Calculated properties

| Compound | Symmetry | Functional | Remark | Ratio of bulk modulus to shear modulus | Longitudinal sound velocity [km s⁻¹] | Transverse speed of sound [km s⁻¹] | Average acoustic velocity [km s⁻¹] | T_Debye [K] | κ_min [W m⁻¹ K⁻¹] |
|---|---|---|---|---|---|---|---|---|---|
| AgMgVO₄ | #82 | r²SCAN | - | 3.92 | 4.63 | 2.02 | 2.28 | 272 | 0.78 |
| ScCoB₂ | #62 | r²SCAN | metallic, and in good metals electrons carry most of the heat | 1.46 | 8.61 | 5.15 | 5.70 | 787 | 2.3 |